DFT results

With PBEsol, we obtain for the (010) InAl2P2As surface in Cm, #8 (10.0 Å film) a surface energy of 0.82 J/m². With r²SCAN, we obtain for Hf3Ge2 in P4/mbm, #127 a density of states within about 0.4 eV of the Fermi level of 0.606 states/eV per atom. Calculations on the (110) HfPd5In4 surface in P4/mmm, #123 (7.0 Å film) with r²SCAN yield a mean distance to the nearest neighbour of 2.763 Å, a distance between the film's outermost nuclei of 5.118 Å and a shortest distance between two atoms of 2.694 Å. Calculations on the (101) surface of HfSb2 in I4/mcm (6.8 Å film) with r2SCAN+SOC (remark: doubtful: it includes the strain energy of another functional's geometry) yield a surface energy of 0.78 J/m².